Calculated properties

We ran rev-vdW-DF2 on Nb3Se2 (space group I4/mmm, tetragonal) (+3% equibiaxial strain in (001), other strain components zero) and found that its DOS within ~0.2 eV of EF is 0.493 states/eV per atom, its energy relative to the unstrained structure is 36.01 meV atom⁻¹ and its direction-averaged in-plane stress σip (positive for tension) is 9.419 GPa.